First-principles data

[GGA-PBEsol] La2Si2O7 (P21): static dielectric constant = 30.6
[HSE06] Zr2Au4Cd3 (P-3m1, no. 164): volume = 19.4 Å³ per atom
[HISS+SOC] XeF3 (P21/c, no. 14): calculated band gap = 5.01 eV
[optB88-vdW] TiAlO3 (Pnma, no. 62), +4.5% biaxial strain in the (001) plane: density of states within about 0.4 eV of the Fermi level = 0.411 states/eV per atom, spin polarisation near the Fermi level = 98.05 %, largest spin moment on one atom = 0.931 μB